Calculated properties

hydroxylated α-cristobalite SiO$_{2}$(101) (single silanols, 4.9 OH/nm²), band of the antisymmetric Ta-O stretch of OH bonded to Ta (mixed with the bend of OH bonded to Ta; one mode per cell) at the reacting site before the step Ta-O-H* + HfCl4 → Ta-O-HfCl3* + HCl (earlier: TaCl5 binds at O-H and loses Cl as HCl, then H2O replaces the grafted group's Cl with OH, releasing HCl (four times)), 1.6 nm² cell / rev-vdW-DF2 (remark: such values missed their lab check in r2SCAN+rVV10) / wave number (harmonic) 525 1/cm